Simulation summary

According to HSE06 (relaxed in HSE06), interstitial O in amorphous InGaZnO4 (cooled at 3 K/ps) (at a site where it rests at charge 0 as a peroxide ion, with O bonded to Ga at 2.02 Å, In at 2.22 Å, and O bonded to In at 2.16 Å, In at 2.24 Å) (remark: a learned potential made the glass; not checked against measurements, and a related check on crystals missed; one site in one model) has an effective U of the defect of -0.52 eV.